Calculated properties

gaseous SiFClI (name: chlorofluoroiodosilyl radical) was studied in binary-encounter-Bethe (BEB) theory on G0W0 levels//ωB97X-D3(BJ) (remark: this method missed its lab check), where its maximum total electron-impact ionization cross section equals 12.3 Å².
gaseous Mo(O)MeCl (name: chloro(methyl)oxomolybdenum) was studied in binary-encounter-Bethe (BEB) theory on G0W0 levels//ωB97X-D3(BJ) (remark: not checked against measurements), where its maximum total electron-impact ionization cross section equals 13.2 Å² and its electron impact energy at maximum σ_ion equals 75 eV.
gaseous TiCp(NMe2)3 (name: (cyclopentadienyl)tris(dimethylamido)titanium) was studied in binary-encounter-Bethe (BEB) theory on G0W0 levels//ωB97X-D3(BJ) (remark: not checked against measurements), where its maximum total electron-impact ionization cross section equals 43.9 Å² and its electron impact energy at maximum σ_ion equals 72 eV.
gaseous MoCp(allyl)(CO)2 (name: (allyl)dicarbonyl(cyclopentadienyl)molybdenum) was studied in binary-encounter-Bethe (BEB) theory on G0W0 levels//ωB97X-D3(BJ) (remark: not checked against measurements), where its maximum total electron-impact ionization cross section equals 32.6 Å² and its electron impact energy at maximum σ_ion equals 74 eV.
Within binary-encounter-Bethe (BEB) theory on Hartree-Fock orbitals with an ωB97M-V threshold, gaseous SbS2 (name: antimony disulfide) (remark: this method missed its lab check; its ionization threshold is unsure) is found to have a maximum total electron-impact ionization cross section of 12.0 Å².
Within binary-encounter-Bethe (BEB) theory on Hartree-Fock orbitals with an ωB97M-V threshold, gaseous Si(NHSiMe3) (name: (trimethylsilylamido)silicon) (remark: this method missed its lab check) is found to have a maximum total electron-impact ionization cross section of 17.8 Å².
Within binary-encounter-Bethe (BEB) theory on Hartree-Fock orbitals with an ωB97M-V threshold, gaseous Se2 (name: diselenium) (remark: this method missed its lab check) is found to have a maximum total electron-impact ionization cross section of 8.63 Å².
gaseous GaCl2(NH2) (name: amidodichlorogallium) was studied in binary-encounter-Bethe (BEB) theory on G0W0 levels//ωB97X-D3(BJ) (remark: this method missed its lab check), where its maximum total electron-impact ionization cross section equals 11.8 Å².
Within binary-encounter-Bethe (BEB) theory on G0W0 levels//ωB97X-D3(BJ), gaseous MoI5 (name: molybdenum pentaiodide) (remark: not checked against measurements) is found to have a maximum total electron-impact ionization cross section of 34.6 Å² and an electron impact energy at maximum σ_ion of 53 eV.
Within binary-encounter-Bethe (BEB) theory on G0W0 levels//ωB97X-D3(BJ), gaseous Sn(SiMe3)Cl3 (name: trichloro(trimethylsilyl)tin) (remark: this method missed its lab check) is found to have a maximum total electron-impact ionization cross section of 26.8 Å².
gaseous WF6(NHMe2) (name: (dimethylamine)hexafluorotungsten) was studied in binary-encounter-Bethe (BEB) theory on G0W0 levels//ωB97X-D3(BJ) (remark: not checked against measurements), where its maximum total electron-impact ionization cross section equals 19.1 Å² and its electron impact energy at maximum σ_ion equals 102 eV.
gaseous SiF(OMe)2 (name: fluorodimethoxosilicon) was studied in binary-encounter-Bethe (BEB) theory on G0W0 levels//ωB97X-D3(BJ) (remark: this method missed its lab check), where its maximum total electron-impact ionization cross section equals 13.1 Å².